First-principles data

Bi3 S2 Sb1 Te4 [Cm, no. 8]; r2SCAN+D3(BJ); orientationally averaged effective hole mass (harmonic average) 0.190 m₀